Task: estimate the harmonic transition-state theory on RPBE//rev-vdW-DF2 result for the conversion of surface-bound SiH4 to surface-bound SiH3 and one H adatom on Ir(211) with acac preadsorbed at an areal density of 1.6 nm⁻² (1.82 nm² cell, acac: acetylacetonate) (remark: the layer rearranges into a lower form than its reference; it may split as it lands; the layer has a lower arrangement that the search missed; counts from the reactant's rearranged layer; the search may have missed a lower arrangement of the layer; the saddle is mainly another motion than the bond's breaking; further bonds break past the saddle; the reactant is unbound in this method, so this means little).
Answer: log10 k_f(200 °C) in s⁻¹ -0.3, log10 k_f(300 °C) in s⁻¹ 1.7 and log10 k_f(400 °C) in s⁻¹ 3.1

Q: What does harmonic transition-state theory on optB88-vdW//rev-vdW-DF2 give for CH3CH2I* → C2H5* + I* on Ru(0001) at a DMPD precoverage of 1.3 nm⁻² (1.59 nm² cell, dmpd: 2,4-dimethylpentadienyl) (remark: the same calculation in rev-vdW-DF2 missed its lab check on clean surfaces' barriers; further bonds break past the saddle)?
A: The log10 k_f(200 °C) in s⁻¹ is 11.9, the log10 k_f(300 °C) in s⁻¹ is 12.1, the log10 k_f(400 °C) in s⁻¹ is 12.2 and the log10 of the reverse rate constant in s⁻¹ at 300 °C, per site at unit coverages is -0.5.

Q: What does harmonic transition-state theory on optB88-vdW//rev-vdW-DF2 give for the loss of one H atom from adsorbed CH3CH(CH3)OH to the Rh(111) surface, leaving CH3CH(CH3)O* and H*, at a PF3 precoverage of 3.0 per nm² (simulation cell of 1.01 nm² in the surface plane) (remark: the same calculation in rev-vdW-DF2 missed its lab check on clean surfaces' barriers; may be too fast, as any rise to the separated fragments isn't counted)?
A: The log10 k_f(200 °C) in s⁻¹ is 5.1, the log10 k_f(300 °C) in s⁻¹ is 6.4 and the log10 k_f(400 °C) in s⁻¹ is 7.4.

Q: What does harmonic transition-state theory on optB88-vdW//rev-vdW-DF2 give for the reaction Mo(N(CH3)2)4* + H* → Mo(N(CH3)2)3* + HN(CH3)2* on Mo(321) precovered with 10.8 H per nm² (simulation cell of 1.67 nm² in the surface plane) (remark: the same calculation in rev-vdW-DF2 missed its lab check on clean surfaces' barriers; only an estimate, as no saddle converged; may be too fast, as any rise to the separated fragments isn't counted)?
A: The lg(k_f/s⁻¹) at 200 °C, site-normalised, unit coverages is 3.5, the lg(k_f/s⁻¹) at 300 °C, site-normalised, unit coverages is 5.4 and the lg(k_f/s⁻¹) at 400 °C, site-normalised, unit coverages is 6.7.

Q: What does harmonic transition-state theory on optB88-vdW//rev-vdW-DF2 give for the reaction AlH3(N(CH3)3)* → AlH3* + N(CH3)3* on Al-terminated RuAl(100) precovered with 2.5 acac per nm² (1.61 nm² cell, acac: acetylacetonate) (remark: the same calculation in rev-vdW-DF2 missed its lab check on clean surfaces' barriers; the barrier may be too high, as the path starts above the reactants' lowest state; may be too fast, as any rise to the separated fragments isn't counted)?
A: The log10 k_f(200 °C) in s⁻¹ is 4.2, the log10 k_f(300 °C) in s⁻¹ is 5.9, the log10 k_f(400 °C) in s⁻¹ is 7.1 and the log₁₀ of the reaction probability per gas-surface collision at 300 °C, without blocking by the layer is 0.0.

Q: What does harmonic transition-state theory on optB88-vdW//rev-vdW-DF2 give for the reaction SiIN(CH3)2* → SiN(CH3)2* + I* on Si-terminated Mo5Si3(110) (remark: the same calculation in rev-vdW-DF2 missed its lab check on barriers)?
A: The log10 k_f(200 °C) in s⁻¹ is 10.9, the log10 k_f(300 °C) in s⁻¹ is 11.3, the log10 k_f(400 °C) in s⁻¹ is 11.5 and the log10 of the reverse rate constant in s⁻¹ at 300 °C, per site at unit coverages is 4.4.

Task: estimate the harmonic transition-state theory on r²SCAN+rVV10//rev-vdW-DF2 result for Al(CH3)Cl2* → Al(CH3)Cl* + Cl* over the clean Al-terminated D023-ZrAl3(110) surface (remark: the same calculation in rev-vdW-DF2 missed its lab check on barriers).
Answer: log10 k_f(200 °C) in s⁻¹ 11.1, log10 k_f(300 °C) in s⁻¹ 11.4, log10 k_f(400 °C) in s⁻¹ 11.6, log10 of the reverse rate constant in s⁻¹ at 300 °C, per site at unit coverages 11.2 and log10 of the reaction probability per incident gas molecule at 300 °C 0.0

Q: What does harmonic transition-state theory on optB88-vdW//rev-vdW-DF2 give for cyclo[C(O)CCH2CH2CHCCH2CH2]_ads → cyclo[C(O)CCHCH2CHCCH2CH2]_ads + H_ads at the platinum (111) surface (remark: the same calculation in rev-vdW-DF2 missed its lab check on barriers)?
A: The log10 k_f(200 °C) in s⁻¹ is 8.1, the log10 k_f(300 °C) in s⁻¹ is 9.0, the log10 k_f(400 °C) in s⁻¹ is 9.6 and the log10 of the reverse rate constant in s⁻¹ at 300 °C, per site at unit coverages is 4.4.